Calculated properties

the aqueous cleavage of the Si-O bond of Si(OH)F2-OH by two HF (with 3 extra water molecules treated explicitly, 1 mol L⁻¹ preassembled etchant, via an associative pathway) was studied in B3LYP-D4/C-PCM (remark: this method missed its lab check), where its Gibbs free energy increase at 25 °C between the two points that define the ωB97M-V barrier equals 41.1 kJ mol⁻¹.

Within B3LYP-D4/C-PCM, the aqueous cleavage of the Ge-Ge bond of Ge(OGeH3)(GeH3)2-GeH3 (a cluster model of germanium under its native oxide) by F⁻ (3 further explicit waters, etchant at 1 mol/L, direct path with no adduct) (remark: this method missed its lab check; ωB97M-V's barriers for Ge and SiGe are far above those from measured etch rates) is found to have a Gibbs free energy increase at 25 °C between the two points that define the ωB97M-V barrier of 149.9 kJ mol⁻¹.

Within B3LYP-D4/C-PCM, the aqueous cleavage of the Ga-O bond of Ga(OH)2(H2O)-OZn(OH)(H2O)2 (a cluster model of an oxide of In, Ga, Zn or Sn, such as IGZO or ITO) by H3PO4 (3 further explicit waters, etchant at 1 mol/L, direct path with no adduct) (remark: this method missed its lab check; another path, with a much lower barrier, may be taken instead; the metal has fewer neighbors than in many solids, so may react far more easily than its film; the metal may hold too few waters; ωB97M-V's barriers on metals are below measured ones; forms with a further bridge, which can be much lower, were left out) is found to have a Gibbs free energy increase at 25 °C between the two points that define the ωB97M-V barrier of 45.5 kJ mol⁻¹.

Within B3LYP-D4/C-PCM, the aqueous oxidation of the Si-H bond of SiH(CH3)2-H (a cluster model of hydrogen-rich SiC or SiCO) by peracetic acid (microsolvated by 3 additional waters, 1 mol/L etchant, concerted oxidation) (remark: this method missed its lab check; B3LYP-D4 and ωB97M-V disagree, so the saddle may be misplaced) is found to have a Gibbs free energy increase at 25 °C between the two points that define the ωB97M-V barrier of 96.6 kJ mol⁻¹.

the aqueous reaction of H3PO4 with SiF3–NHSi(NH2)3 (a molecular model of silicon nitride) to cleave the Si–N linkage (explicit solvation by 3 further H2O, 1 mol dm⁻³ etchant, by an associative mechanism) was studied in B3LYP-D4/C-PCM (remark: this method missed its lab check; ωB97M-V's Si-N barriers are far below those from measured etch rates), where its Gibbs free energy increase at 25 °C between the two points that define the ωB97M-V barrier equals 33.6 kJ mol⁻¹.

the aqueous cleavage of the Si-B bond of SiH2(OH)-BH3⁻ (a cluster model of boron-doped silicon) by F⁻ with NH4⁺ (3 further explicit waters, etchant at 1 mol/L, its parts already together, direct path with no adduct) was studied in B3LYP-D4/C-PCM (remark: this method missed its lab check), where its Gibbs free energy increase at 25 °C between the two points that define the ωB97M-V barrier equals 114.4 kJ mol⁻¹.

Ge-Si bond breaking by HF2⁻(aq) in SiGe modeled as a GeH2(SiH3)-SiH3 cluster (no additional explicit waters, 1 M etchant, direct pathway without adduct formation) was studied in B3LYP-D4/C-PCM (remark: this method missed its lab check; with so few waters the barrier may be far off; ωB97M-V's barriers for Ge and SiGe are far above those from measured etch rates), where its Gibbs free energy increase at 25 °C between the two points that define the ωB97M-V barrier equals 151.9 kJ mol⁻¹.

the aqueous cleavage of the Ti-N bond of Ti(OH)3-NHTi(OH)3 (a cluster model of the oxidised surface of a nitride of Ti) by HF2⁻ with NH4⁺ (explicit solvation by 3 extra waters, 1 molar etchant in preassociated form, bond from metal to entering group formed first) was studied in B3LYP-D4/C-PCM (remark: this method missed its lab check; rough, as its top isn't a saddle; the metal has fewer neighbors than in many solids, so may react far more easily than its film; the metal may hold too few waters; ωB97M-V's barriers on metals are below measured ones; forms with a further bridge, which can be much lower, were left out), where its Gibbs free energy increase at 25 °C between the two points that define the ωB97M-V barrier equals 16.3 kJ mol⁻¹.

In–O bond cleavage in In(OH)2(H2O)-OIn(OH)2(H2O) (a cluster model of In2O3) by Cl⁻ in aqueous solution (microsolvated by 3 extra waters, 1 mol/L etchant, metal binds the entering ligand first) was studied in B3LYP-D4/C-PCM (remark: this method missed its lab check; the metal has fewer neighbors than in many solids, so may react far more easily than its film; the metal may hold too few waters; ωB97M-V's barriers on metals are below measured ones; forms with a further bridge, which can be much lower, were left out), where its Gibbs free energy increase at 25 °C between the two points that define the ωB97M-V barrier equals 35.7 kJ mol⁻¹.

the Mo-O hydrolysis step in acidic wet etching of MoO3 (modeled by the MoO2(OH)-OMoO2OH cluster) with aqueous H3O⁺ (with 3 extra water molecules treated explicitly, 1 mol L⁻¹ etchant, via hydrolysis) was studied in B3LYP-D4/C-PCM (remark: this method missed its lab check; the metal has fewer neighbors than in many solids, so may react far more easily than its film; the metal may hold too few waters; ωB97M-V's barriers on metals are below measured ones; forms with a further bridge, which can be much lower, were left out), where its Gibbs free energy increase at 25 °C between the two points that define the ωB97M-V barrier equals 66.5 kJ mol⁻¹.

the Si(OH)2F-CH3 + H2SO5 reaction in water (Si–C bond oxidation, low-k OSG cluster model) (stepwise oxidation by 1 molar preassociated etchant with 3 added explicit waters) was studied in B3LYP-D4/C-PCM (remark: this method missed its lab check), where its Gibbs free energy increase at 25 °C between the two points that define the ωB97M-V barrier equals 121.3 kJ mol⁻¹.

Within B3LYP-D4/C-PCM, Cd-Se bond breaking by OH⁻(aq) in CdSe modeled as a Cd(OH)(H2O)2-SeH cluster (with 3 extra water molecules treated explicitly, 1 mol L⁻¹ etchant, via hydrolysis) (remark: this method missed its lab check; the metal has fewer neighbors than in many solids, so may react far more easily than its film; the metal may hold too few waters; ωB97M-V's barriers on metals are below measured ones) is found to have a Gibbs free energy increase at 25 °C between the two points that define the ωB97M-V barrier of 62.8 kJ mol⁻¹.